Simulation summary

Within GGA-PBEsol, Ba2Zn4Al2SiGe (Amm2) (uniaxial strain ∥ [001]: -0.75%) is found to have a V/N of 21 A^3/atom.
Hg4SeTe3 (Pm) was studied in PBEsol+D3, where its V/N equals 32 A^3/atom.
pirquitasite (Ag2ZnSnS4) (I-4) was studied in LC-ωPBE, where its V/N equals 22 A^3/atom.
MgSnO3 (Amm2) was studied in MS1, where its V/N equals 17 A^3/atom.
MoAu5 (Cmmm) was studied in r²SCAN (remark: not the ground state), where its V/N equals 18 A^3/atom.
Y2HfC3 (I4/mmm) was studied in rev-vdW-DF2, where its V/N equals 15 A^3/atom.
ZnAu2Al (P63/mmc) was studied in r²SCAN, where its V/N equals 17 A^3/atom.
AlIn3Ge2S2 (C2) was studied in MACE-MPA-0 (machine-learned potential), where its V/N equals 27 A^3/atom.
HfNb2N (P4/nmm) (+2% biaxial strain in the (001) plane) was studied in PET-MAD-S 1.6 (machine-learned potential), where its V/N equals 15 A^3/atom.
Pb2Sn2SeTe3 (R3m) was studied in r²SCAN, where its V/N equals 32 A^3/atom.
Within GGA-PBEsol, GaAlS3 (Cc) is found to have a V/N of 21 A^3/atom.
Ca2HfZrSbP3 (Pm) (P = 1 GPa) was studied in r²SCAN, where its V/N equals 23 A^3/atom.